DFT results

* tetragonal Zr3AgZn2 (space group P4/mmm, tetragonal), Hf replacing Zr (Hf_Zr) (13-fold site), 1/12 substitution: DFT (PBEsol) mean dopant–neighbour distance over the 13 closest atoms 3.023 Å, volume change per atom -0.280 %